Calculations on Al1 Ge1 La1 (I4_1md) (under 1 GPa pressure) with r2SCAN (remark: doubtful) yield a mean density of states in a window of roughly ±0.2 eV centred on E_F of 0.177 states/eV per atom.
With PET-OMat-S (machine-learned potential), we obtain for RuNbCN (R3m) a lowest optical-branch frequency at the BZ center (negative for an imaginary mode) of 157.3 cm-1.
Calculations on Cd1 Se2 Sn1 (R-3m) with PET-OMAD-S (machine-learned potential) yield a volume of 24.3 Å³ per atom.
Calculations on B6 Ca1 (Pm-3m) with PBE yield a G_H of 85.02 GPa, a Hill-averaged Young's modulus of 214.4 GPa, a single-crystal elastic constant C11 of 429.8 GPa, a single-crystal elastic constant C12 of 9.59 GPa, a single-crystal elastic constant C44 of 41.49 GPa and a Poisson's ratio (Hill) of 0.261. As measured, B6 Ca1 (Pm-3m) has a Young's modulus of 452 GPa (B6 Ca1 type).